Simulation summary

ZnTe (space group F-43m), interstitial H, charge -1 by DFT-HSE06 (remark: rough, as an atom is too loosely held to be harmonic) -> on-site IFC of H (softest axis) 1.6 eV/Å², intermediate principal on-site spring constant k$_{mid}$ of hydrogen 4.4 eV/Å², maximum principal value of the onsite force-constant tensor Φ$_{ii}$ of the hydrogen atom 6.7 eV/Å²